First-principles data

compound  symmetry  theory  remark  K$_0$ [GPa]
monoclinic Hf$_2$ZrS$_4$Se$_2$  C2/m  PET-OMat-S+D3(BJ) (machine-learned potential)  -  39
trigonal CoAgCu  P3m1  PET-OMat-S (machine-learned potential)  not the ground state  129
Ti2FeCo  P4/mmm  SevenNet-l3i5 (machine-learned potential)  -  178
monoclinic CdZnCl$_4$  C2/m  PBE+D3(BJ)  -  23